First-principles data

DFT (PBEsol) gives Cl substituting for Al at the Σ5 (310)[001] symmetric tilt grain boundary in CsCl-type NiAl (one solute atom per 0.78 nm²) (remark: not checked against measurements; the solute relaxes over 1 Å off that site) a solute segregation energy to the energetically preferred site from a substitutional site in bulk NiAl (negative if bound) of -1.84 eV.